Calculated properties

At the PBEsol level, ordered B-for-Si substitution (1 per 32 Si sites) in Si (space group Fd3̄m, No. 227) (Si₃₁B (I4̄3m), uncharged cell, pure shear stress on (111) along [112̄], other stresses zero) shows a shear force per unit deformed area at 21% shear strain of 6.38 GPa, a shear force per unit deformed area at 24.5% shear strain of 6.58 GPa, a shear force per unit deformed area at 28% shear strain of 6.82 GPa and a shear force per unit deformed area at 31.5% shear strain of 6.59 GPa.
According to PBEsol, Ta (space group Im3̄m, No. 229) (fully relaxed (110)[11̄0] shear deformation) has a shear force per unit deformed area at 31.5% shear strain of 11.3 GPa, a shear force per unit deformed area at 33.2% shear strain of 10.8 GPa and a shear force per unit deformed area at 35% shear strain of 9.55 GPa.
According to RPBE, ordered In-for-Ga substitution (1 per 2 Ga sites) in Ga1 N1 (space group P6₃mc, No. 186) (wurtzite, charge-neutral GaInN₂ cell, space group P3m1, In occupying entire (0001) planes, (101̄0)[1̄21̄0] shear with all other stress components relaxed) has a shear force per unit deformed area at 21% shear strain of 10.9 GPa, a shear force per unit deformed area at 24.5% shear strain of 11.5 GPa, a shear force per unit deformed area at 28% shear strain of 11.5 GPa, a shear force per unit deformed area at 29.8% shear strain of 11.4 GPa and a shear force per unit deformed area at 31.5% shear strain of 11.0 GPa.
At the RPBE level, Al1 N1 (space group P6₃mc, No. 186) (wurtzite, (0001)[11̄00] shear, all other stress components relaxed) shows a shear force per unit deformed area at 1.4% shear strain of 1.54 GPa, a shear force per unit deformed area at 3.5% shear strain of 3.83 GPa, a shear force per unit deformed area at 7% shear strain of 7.48 GPa, a shear force per unit deformed area at 10.5% shear strain of 10.8 GPa, a shear force per unit deformed area at 14% shear strain of 13.6 GPa and a shear force per unit deformed area at 17.5% shear strain of 15.9 GPa.
At the r2SCAN level, InP (space group F-43m) (in shear on (110) along [1-10], other stresses relaxed) shows a shear force per unit deformed area at 1.4% shear strain of 0.31 GPa, a shear force per unit deformed area at 3.5% shear strain of 0.77 GPa, a shear force per unit deformed area at 7% shear strain of 1.52 GPa, a shear force per unit deformed area at 10.5% shear strain of 2.23 GPa, a shear force per unit deformed area at 14% shear strain of 2.87 GPa and a shear force per unit deformed area at 17.5% shear strain of 3.44 GPa.
According to r2SCAN, C (space group Fd3̄m, No. 227) (fully relaxed (001)[100] shear deformation) has a shear force per unit deformed area at 1.4% shear strain of 8.26 GPa, a shear force per unit deformed area at 3.5% shear strain of 20.6 GPa, a shear force per unit deformed area at 7% shear strain of 40.7 GPa, a shear force per unit deformed area at 10.5% shear strain of 59.8 GPa, a shear force per unit deformed area at 14% shear strain of 77.7 GPa and a shear force per unit deformed area at 17.5% shear strain of 93.8 GPa.